orthorhombic dicalcium aluminate (space group Ima2), (011) facet by r2SCAN+rVV10 (remark: may be polar) -> surface formation energy 1.87 J/m²
ZrOSe (space group P213) by hybrid DFT (HSE06) -> volume 16.4 Å³ per atom